According to PET-OMAD-S (machine-learned potential), MgHg4SSe4 [R3m, No. 160] has a bulk modulus B0 of 50 GPa.
According to MACE-MPA-0 (machine-learned potential), HInS2 [R3m, No. 160] has a lowest ω_opt(Γ) (< 0 if imaginary) of 141.7 cm⁻¹.
According to LDA, vacancy-ordered double perovskite cesium zirconium bromide (remark: doubtful) has a reciprocal of the direction-averaged inverse hole effective mass of 1.474 m0.
According to r2SCAN, Sn4S7Se [R3m, No. 160] (at 3 GPa) (remark: without LO-TO splitting) has an ω_max(Γ) of 331 cm⁻¹.
According to LDA, AuAg2In [Pmmm, No. 47] has a volume per atom of 17 Å³ per atom.
According to LDA, Ti3Te [Pm-3n, No. 223] has a density of states within about 0.2 eV of the Fermi energy of 1.546 states/eV per atom.
At the RPA@r2SCAN level, YVB4 [P6/mmm] shows an E_form of -0.7 eV atom⁻¹.
At the r2SCAN level, LiSe [P-1, No. 2] shows a volume per atom of 21 Å³ per atom.
At the HSE06+BSE level, Al3P2As [P3m1, No. 156] (-0.75% uniaxial strain along [1-100]) shows a n(589 nm) with excitonic effects of 3.211.
According to PBEsol, WFe [Cmmm, No. 65] has a density of states within about 0.2 eV of the Fermi energy of 1.151 states/eV per atom.
According to SCAN+rVV10, NaAlTe2 [I4/mcm, No. 140] has a volume per atom of 29 Å³ per atom.
At the PBEsol level, MoPt2-type VPt2 (+2% biaxial strain in the (001) plane, other dimensions held) (remark: without LO-TO splitting) shows an ω_max(Γ) of 202 cm⁻¹.
At the PBEsol+SOC level, Mg5NiO6 [C2/m, No. 12] (remark: doubtful) shows a reciprocal of the direction-averaged inverse hole effective mass of 1.675 m0.
According to PET-OMat-S (machine-learned potential), BaAuSi [P63/mmc] (remark: without LO-TO splitting) has an ω_max(Γ) of 247 cm⁻¹.
At the PBE0-1/3 level, SrSnSO6 [P312] shows an elastic stiffness c33 of 140.2 GPa, an elastic stiffness c44 of 44.26 GPa, a VRH Poisson's ratio of 0.296, a polycrystalline longitudinal elastic wave velocity vl of 6.396 km s⁻¹, a transverse sound velocity vt of the polycrystalline aggregate of 3.444 km s⁻¹ and an elastic-constant Debye temperature TD of 491.9 K.
At the PBEsol level, MgGa2GeN4 [I-42m, No. 121] (-1.5% uniaxial strain along [001], other dimensions held) (remark: without LO-TO splitting) shows an ω_max(Γ) of 722 cm⁻¹.